Calculated properties

Ge2ScBiSeTe4 [Cm, No. 8]
functional: GGA-PBEsol
crystallographic density D_x: 6.301 g/cm^3
mean nearest-neighbour distance: 2.791 Å
lattice parameter a: 13.20 Å
lattice constant b: 5.920 Å
length of lattice vector c: 9.324 Å
lattice parameter β (conventional cell): 134.3 degrees

ZnCdS2 [P-4m2]
functional: DFT-LDA
crystallographic density D_x: 4.734 g/cm^3
mean nearest-neighbour distance: 2.358 Å
mean bond length at the Zn site for 4-fold coordination: 2.315 Å
mean bond length at the Cd site for 4-fold coordination: 2.486 Å